formula  theory  remark  lg(k_fwd/s⁻¹) at 200 °C  lg(k_fwd/s⁻¹) at 300 °C  lg(k_fwd/s⁻¹) at 400 °C  300 °C reverse rate constant per site at unit coverages, log10(k/s⁻¹)  log₁₀ of the surface reaction probability per collision from the gas phase at 300 °C
the reaction CH3CH(CH3)CH3* → CH3C(CH3)CH3* + H* on Al-terminated NiAl(100)  harmonic transition-state theory on optB88-vdW//rev-vdW-DF2  the same calculation in rev-vdW-DF2 missed its lab check on barriers  0.1  2.2  3.7  -1.9  -9.2